Calculated properties

AM05 predicts that the (11-20) surface of SrMgSeTe (R3m) (6.5 Å film) has a calculated smallest direct gap of 2.053 eV.
LDA predicts that orthorhombic Ti₃Co₂PdGe₃ (Amm2, #38) has a net magnetic moment of 0.00 μB per atom.
PET-OMAD-S+D3(BJ) (machine-learned potential) predicts that an orthorhombic Zn₃SSe₂(100) slab (Cmc2₁, #36) (film thickness 17.6 Å) has a surface energy of 0.64 J/m².
HSE06 predicts that cubic Sc₃AlN₄ (Pm3̄m, #221) has a calculated band gap of 1.45 eV.
rev-vdW-DF2 gives an orthorhombic SnPbGe₂(100) slab (Pmn2₁, #31) (film thickness 6.6 Å) a density of states within about 0.2 eV of the Fermi level of 0.391 states/eV per atom.
GGA-PBE gives the (11-20) surface of w-BN (P63mc) (7.6 Å film) an electron affinity of 2.65 eV. Measurements on BN (cubic, F-43m) find an electron affinity of -0.3 eV.
vdW-DF-C09 predicts that a neutral Ti vacancy (V_{Ti}) in trigonal Ti₃Co₃GeSi₂ (P31m, #157) (27-atom supercell, elemental reference states) (remark: doubtful: it includes the strain energy of another functional's geometry) has a formation energy of 3.26 eV.
vdW-DF-C09 predicts that a (10-10) film of BaMg2 (about 11 Å thick, with In for the outermost Mg) has a work function of 1.68 eV.
GGA-PBEsol gives an orthorhombic In₂GaP₂As(010) slab (Imm2, #44) (film thickness 6.1 Å) a surface energy of 0.77 J/m².
GGA-PBEsol predicts that tetragonal Hf₂Zr₂SiGe₃O₁₆ (P4̄m2, #115) has a volume of 11.4 Å³ per atom.
PET-OMat-S+D3(BJ) (machine-learned potential) gives Ga2TeS (P-6m2) a volume of 25.4 Å³ per atom.
r²SCAN predicts that the (11-20) surface of NiAs-type CrTe (P63/mmc) (8.1 Å film) has a work function of 4.38 eV.